compound; symmetry; case; method; remark; isotropic part of the ²⁹Si hyperfine tensor [MHz]; ²⁹Si dipolar hyperfine coupling T (A∥ = a_iso + 2T) [MHz]
elemental silicon; -; chromium-boron pair (Crᵢ–B_Si), charge 0, spin 5/2, about C3v symmetry, nucleus: Si with 1 B at 2.07 Å and 3 Si at 2.39 Å, 4.31 Å from the atom with the most spin; PBEsol on HSE06 geometries; the isotropic part lacks core polarization; -6.06; -0.31
4H-carborundum; -; fluorine-boron pair (F_C–B_C), 4H polytype, charge +1, spin 1/2, on the quasi-cubic site of C and the quasi-cubic site of C, about C1 symmetry, nucleus: Si with 2 C at 1.83 to 1.84 Å and 1 B at 1.87 Å, 3.42 Å from the atom with the most spin; DD-PBE0 on HSE06 geometries; "this charge is never the stable one; the isotropic part lacks core polarization"; -33.5; -17.5
beta-Si3N4; P63/m; interstitial C, charge +1, spin 1/2, about C1 symmetry, nucleus: Si with 4 N at 1.71 to 1.89 Å, 2.74 Å from the atom with the most spin; HSE06; the isotropic part lacks core polarization; -52.2; -2.73